| Crystal | Symmetry | Functional | Result | experimental value |
|---|---|---|---|---|
| GaGeO3 | R-3 | r2SCAN meta-GGA | ρ 6.51 g/cm^3; signed distance to the hull of all other phases (positive above) 430 meV per atom; E$_{coh}$ 4.48 eV atom⁻¹ | - |
| K2SnSe3 | P-1 | r²SCAN+rVV10 | ρ 3.68 g/cm^3; signed distance to the hull of all other phases (positive above) 7 meV per atom; E$_{coh}$ 3.27 eV atom⁻¹ | density 3.53 g/cm³ (triclinic, single crystal, calculated from X-ray cell) |
| yavapaiite-type BaGe(PO4)2 | C2/m | r2SCAN meta-GGA | ρ 4.24 g/cm^3; signed distance to the hull of all other phases (positive above) -39 meV per atom; E$_{coh}$ 5.51 eV atom⁻¹ | - |
| TiTa$_{2}$Se$_{4}$ | C2/m | r2SCAN meta-GGA | ρ 8.63 g/cm^3; signed distance to the hull of all other phases (positive above) 34 meV per atom; E$_{coh}$ 5.41 eV atom⁻¹; DOS at E$_{F}$ 0.48 per eV per atom | - |
| Bi$_{3}$InSn$_{2}$Se$_{8}$ | C2/m | r²SCAN+rVV10 | ρ 6.91 g/cm^3; E$_{coh}$ 3.22 eV atom⁻¹ | density 6.954 g/cm³ (monoclinic, calculated from X-ray cell) |
| K2NiF4-type potassium tetrafluorozincate | - | r²SCAN+rVV10 | ρ 3.47 g/cm^3; signed distance to the hull of all other phases (positive above) -3 meV per atom; E$_{coh}$ 3.90 eV atom⁻¹ | - |
| CCTO (CCTO) | - | GGA-PBEsol | ρ 5.11 g/cm^3; signed distance to the hull of all other phases (positive above) 31 meV per atom | - |
| Sr2SeS | R-3m | r2SCAN meta-GGA | ρ 4.07 g/cm^3; signed distance to the hull of all other phases (positive above) 6 meV per atom; E$_{coh}$ 4.68 eV atom⁻¹ | - |
| Y$_{3}$GaO$_{6}$ | Cmc2$_{1}$ | r2SCAN meta-GGA | ρ 5.42 g/cm^3; signed distance to the hull of all other phases (positive above) 1 meV per atom; E$_{coh}$ 6.67 eV atom⁻¹ | - |
| Ho$_{2}$C$_{2}$Se | C2/c | r2SCAN meta-GGA | ρ 8.06 g/cm^3; signed distance to the hull of all other phases (positive above) 37 meV per atom; DOS at E$_{F}$ 0.25 per eV per atom | - |
| Sc4Ni2Hg5 | I4/mmm | r2SCAN meta-GGA | ρ 9.95 g/cm^3; signed distance to the hull of all other phases (positive above) 122 meV per atom; E$_{coh}$ 2.84 eV atom⁻¹; DOS at E$_{F}$ 0.50 per eV per atom | - |
| Mg$_{3}$RuO$_{6}$ | R$\bar{3}$ | r2SCAN meta-GGA | ρ 4.20 g/cm^3; signed distance to the hull of all other phases (positive above) 59 meV per atom; E$_{coh}$ 4.96 eV atom⁻¹; DOS at E$_{F}$ 0.31 per eV per atom | - |